Sb on Ga's site in zinc-blende GaP in F-43m (charge 0) was studied in r²SCAN (remark: such values missed their lab check, which had only other elements; one k-point can split like atoms by about 0.3 eV), where its initial-state P 2p binding-energy shift from the perfect crystal (mean over 3 atoms 2.6 Å from the defect's centre, the lower in value of 2 sorts there) equals -0.19 eV, its initial-state P 2p binding-energy shift from the perfect crystal (one atom 2.6 Å from the defect's centre, the higher in value of 2 sorts there) equals 0.48 eV, its initial-state Ga 2p binding-energy shift from the perfect crystal (mean over 3 atoms 3.6 Å from the defect's centre) equals 0.02 eV, its initial-state Ga 2p binding-energy shift from the perfect crystal (mean over 6 atoms 4.0 Å from the defect's centre) equals -0.11 eV and its initial-state Ga 2p binding-energy shift from the perfect crystal (mean over 3 atoms 4.1 Å from the defect's centre) equals 0.18 eV. Within ωB97X-D3(BJ), the pre-reactive complex for the protonolysis reaction W(OH)3Cl2 + H2O → W(OH)4Cl + HCl in the gas phase (2S+1 = 2) is found to have a W-Cl distance (bond that the reaction breaks) of 2.32 Å, a W-Cl Mayer bond order (bond that the reaction breaks) of 1.02, a H-O distance (bond that the reaction breaks) of 0.97 Å, a H-O Mayer bond order (bond that the reaction breaks) of 0.95, a W-O distance (bond that the reaction forms) of 2.34 Å and a W-O Mayer bond order (bond that the reaction forms) of 0.32. Within PBEsol ΔSCF on HSE06 geometries, a Zn atom (bonded to 3 O at 1.88 Å; 2.6 Å from the defect's centre; 2.7 Å into the amorphous InGaZn4O7 from the interface) at an O vacancy (charge +2; 1.4 Å into the amorphous InGaZn4O7 from the interface) in a stack of a-Al2O3-coated a-InGaZn4O7 (remark: atoms' shifts narrowly missed their lab check; one small model of the interface) is found to have a core-level Zn 2p binding-energy shift (relative to the mean line inside the amorphous InGaZn4O7 without the defect) of 0.98 eV, an initial-state part of the Zn 2p shift (relative to the mean line inside the amorphous InGaZn4O7 without the defect) of 1.24 eV and a final-state (screening) part of the Zn 2p shift (relative to the mean line inside the amorphous InGaZn4O7 without the defect) of -0.26 eV. Within r²SCAN on r²SCAN+rVV10 geometries, a Ge atom (bonded to 4 H) of intact adsorbed GeH4 on fluorinated m-HfO2(001) with 7.6 bridging F/nm² (at a coverage of 0.95/nm²) (remark: one of several forms of this termination; the surface is metastable, as it has a lower form) is found to have a Bader charge of Ge (ground state) of 1.31 e, a Bader charge of Ge (with the core hole, counting its charge) of 1.36 e and an adsorbate's gain of Bader electrons with the core hole (which overstates the charge transfer) of 0.11. Within r²SCAN on HSE06 geometries, Ga incorporated on the Zr sublattice (Ga(Zr)) in monoclinic zirconia (charge +1, spin 1, about C1 symmetry, nucleus: O with 1 Ga at 1.89 Å and 2 Zr at 2.14 to 2.15 Å, 2.62 Å from the atom with the most spin) (remark: a lower, rearranged state exists; in a test radical the isotropic part was over 25% off the all-electron value) is found to have an isotropic ¹⁷O hyperfine coupling a of -9.60 MHz and an axial ¹⁷O hyperfine coupling b (A∥ = a + 2b) of 4.74 MHz. Within r²SCAN, an O atom (bonded to 1 In and 2 Ga; 3.81 Å from the defect) at an O vacancy (charge +2; the missing O was bonded to 1 In and 2 Ga; nearest metals In at 2.2 Å, Ga at 2.4 Å, Ga at 2.8 Å, In at 2.9 Å and In at 3.4 Å) in amorphous In-Ga oxide (In:Ga = 1:1) (remark: not checked against measurements; a learned potential made the glass; includes a lasting rearrangement of the glass; without the cell's charged background, about 0.2 eV higher per unit of positive charge; with the core hole its sign may differ) is found to have an initial-state O 1s binding-energy shift (relative to its element's mean in the defect-free film) of -0.45 eV and an initial-state O 1s binding-energy shift (relative to the same atom without the defect) of -0.02 eV. Within HSE06 ΔSCF on r²SCAN geometries, a Zn atom (neighbours O at 1.87, 1.95, 2.17 and 2.27 Å; nearest metal Ga at 3.14 Å; 3.82 Å from the defect) at an O vacancy (charge +2; the missing O was bonded to 3 In and 1 Ga; nearest metals In at 2.0 Å, In at 2.2 Å, Ga at 2.4 Å, In at 2.8 Å and Zn at 3.6 Å) in low-density amorphous structure of InGaZnO4 at 4.75 grams per cubic centimetre (remark: not checked against measurements; a learned potential made the glass; includes a lasting rearrangement of the glass; without the cell's charged background, about 0.2 eV higher per unit of positive charge) is found to have a core-level Zn 2p binding-energy shift (relative to its element's mean in the defect-free film) of 0.13 eV. Within r²SCAN ΔSCF on r²SCAN+rVV10 geometries, a Cl atom (bonded to Si, and to Ti of the surface; one of 2 alike) of intact adsorbed SiH2Cl2 on bare anatase TiO2(101) (coverage 0.86 per nm²) (remark: not checked against measurements; at best metastable, as a reacted form is lower) is found to have a core-level Cl 2p3/2 binding-energy shift (relative to Cl bonded to Si in gaseous SiH2Cl2) of -0.43 eV, an initial-state part of the Cl 2p3/2 shift (relative to Cl bonded to Si in gaseous SiH2Cl2) of 0.96 eV and a final-state (screening) part of the Cl 2p3/2 shift (relative to Cl bonded to Si in gaseous SiH2Cl2) of -1.39 eV. Within LC-ωPBE-D3(BJ)/SMD//B3LYP-D4, aq. H2O2 oxidation of GeH2(OH)-SnH3 (Ge-Sn bond, GeSn cluster model) (explicit solvation by 3 further H2O, 1 mol/L etchant, a pathway other than the lowest identified, oxidation proceeding in one step) (remark: this method missed its lab check) is found to have a Gibbs energy barrier at 25 °C (largest rise from the reactants or any minimum reached first) of 158.0 kJ/mol. Within binary-encounter-Bethe (BEB) theory on G0W0 levels//ωB97X-D3(BJ), gaseous Rh(MeCp)(C2H4) (name: (ethylene)(methylcyclopentadienyl)rhodium) (remark: not checked against measurements) is found to have a total electron-impact ionization cross section at 8 eV of 0.338 Å², a total electron-impact ionization cross section at 10 eV of 1.64 Å², a total electron-impact ionization cross section at 12 eV of 3.49 Å², a total electron-impact ionization cross section at 15 eV of 6.82 Å², a total electron-impact ionization cross section at 20 eV of 12.9 Å² and a total electron-impact ionization cross section at 30 eV of 21.4 Å². Within LDA on r²SCAN+rVV10 geometries, a free-standing (100) film of 6 cation layers cut from polar orthorhombic (Pca21) Hf0.5Zr0.5O2 (polar axis c, Hf and Zr in alternate planes, 1×2 cell, bare, doped with 2 In for Hf and 1 O vacancy per 51 Å² cell, dopants in the outermost cation layer at the face with the lower vacuum level before doping) (remark: the same calculation in r2SCAN+rVV10 missed its lab check; the doped film is only metastable; the doped film is only metastable with the dopants in the middle; includes a rearrangement of a face with the dopants in the middle) is found to have a segregation energy from the film's middle (negative if favorable) of -0.730 eV per In. A Ga atom (bonded to 5 O at 1.82 to 2.16 Å) in amorphous indium gallium oxide with an atomic In:Ga ratio of 1:2 (sample 8, generated by quenching, no defect introduced) was studied in r²SCAN with semicore states (remark: such values missed their lab check; a learned potential made the glass), where its quadrupole coupling C_Q of ⁷¹Ga equals -29.4 MHz. Within r²SCAN with semicore states, an O atom (bonded to 2 In and 2 Ga at 1.89 to 2.32 Å) in amorphous 1:3:2 indium-gallium-zinc oxide (sample 6, generated by quenching, no defect introduced) (remark: such values missed their lab check; a learned potential made the glass) is found to have a quadrupole coupling C_Q of ¹⁷O of -2.99 MHz. Within PBE0-D3(BJ)//ωB97X-D3(BJ), the gas-phase abstraction Ir(acac)3 + CH3 → Ir(CH3C(O)CHC(CH2)O)(acac)2 + CH4 (acac: acetylacetonate) (remark: the same calculation in ωB97M-V missed its lab check on activation energies) is found to have an activation enthalpy at 298 K (from separated reactants, doublet path) of 21.4 kJ/mol. Within r²SCAN, N on the B site neighboring O incorporated on the N sublattice (N(B)–O(N)) in h-boron nitride (at the measured lattice, charge -1, atom: N with 2 N at 1.46 to 1.47 Å, part of the defect) is found to have a Bader charge of N (ground state) of -0.34 e and a change in the Bader charge of N (from the perfect crystal) of 1.88 e. N trapped at a vacancy of Ta in TaSi2 in P6222 was studied in RPBE on rescaled r²SCAN geometries (remark: not checked against measurements), where its log10 of the vacancies per host atom needed to trap half of the N (100 °C) equals -13.8, its log10 of the vacancies per host atom needed to trap half of the N (400 °C) equals -7.9 and its log10 of the vacancies per host atom needed to trap half of the N (800 °C) equals -5.2. AlCl3(ads) → AlCl2(ads) + Cl(ads) on RuAl(100) (Al termination, F precoverage 13.0 nm⁻²) (simulation cell of 1.07 nm² in the surface plane) was studied in r²SCAN+rVV10//rev-vdW-DF2 (remark: the same calculation in rev-vdW-DF2 missed its lab check on clean surfaces' barriers; the surface itself rearranges; the layer rearranges into a higher form than its reference, and a lower one may exist; the barrier may be too high, as the path starts above the reactants' lowest state; the saddle has no imaginary mode on a rigid slab), where its activation barrier from the adsorbed reactant equals 0.22 eV. CH3CH2I* → CH2CH2I* + H* on Rh(111) precovered with 3.0 PF3/nm² (simulation cell of 1.01 nm² in the surface plane) was studied in harmonic transition-state theory on RPBE//rev-vdW-DF2 (remark: any barrier to entering the layer is left out; further bonds break past the saddle), where its log10 of the reaction probability per collision from the gas (300 °C, if the layer doesn't block it) equals -13.7. an isolated ZnO(0001) slab of 7 cation planes built from the P6_3mc wurtzite phase (2×2 lateral cell, 2 adsorbed OH⁻ on the positive polar face and 2 H⁺ on the negative one, 1 Ca on Zn sites per 36 Å² in the first cation layer of the negative face) was studied in PBEsol on r²SCAN+rVV10 geometries (remark: not checked against measurements; sensitive to the arrangement of H), where its change on doping in the vacuum-level step (polarization's positive face minus polarization's negative face) equals 0.04 eV. Within r²SCAN, Si-site V impurity at the 90-degree Shockley partial dislocation in silicon (Si) in Fd-3m (Burgers vector 1/6⟨112⟩, line along ⟨110⟩, glide plane (111), core structure: glide set, with the single-period reconstruction, one defect per 15.4 Å of line) is found to have a distance from V to its nearest atom (at the core, charge 0) of 2.43 Å, a Löwdin charge of V (at the core, charge 0) of 0.69 e, a Hirshfeld moment of V (at the core, charge 0) of 1.34 μB, a distance of its best site from the core's centre (charge 0) of 0.8 Å and an excess Voronoi volume of its best site in the clean core (charge 0) of -1.2 %. Within HSE, a-In-Ga-Sn-O (In:Ga:Sn = 4:1:1) containing an H_i defect (remark: a learned potential made the glass; the activation energy is too high, to judge by measurements on In-Ga-Zn oxides) is found to have a standard deviation over samples of the long-range migration barrier from the deepest site (charge +1) of 0.13 eV. Within optB88-vdW//rev-vdW-DF2, I atom adsorbed on Ru–Si-terminated CsCl-structured RuSi(110) bearing 12.3 F/nm² (simulation cell of 0.97 nm² in the surface plane) (remark: the same calculation in rev-vdW-DF2 missed its lab check on clean surfaces; the surface itself rearranges; the layer rearranges into a lower form than its reference; the layer has a lower arrangement that the search missed; may include a further rebuilding of the surface) is found to have an adsorption energy (negative if bound) of -2.44 eV and a change in adsorption energy from the clean surface (positive if weaker) of 0.23 eV. Within r²SCAN, Mg on Ga's site next to N on As's site in zinc-blende GaAs in F-43m (charge -1, C3v symmetry, atom: the defect's N, with 3 Ga and 1 Mg as neighbours) is found to have a single-atom (Einstein) wavenumber (stiffest axis, with all other atoms held) of 474 cm-1, a single-atom (Einstein) wavenumber (middle axis, with all other atoms held) of 474 cm-1 and a single-atom (Einstein) wavenumber (softest axis, with all other atoms held) of 450 cm-1. Within HISS, an O vacancy plus H close to the interface between Al2O3 and the (0001) face of GaN (1.1 Å into amorphous Al2O3 from interface 2 (N face, (000-1), of GaN)) (remark: one site in one model; one charge is only metastable; the passivant doesn't stay bonded at the defect; the defect moves or rebonds away from this site; includes a wider rearrangement of the stack; its depth differs with its charge; the same calculation in HSE06 missed its lab check) is found to have a transition level above valence band of GaN (+3/+2) of 4.34 eV.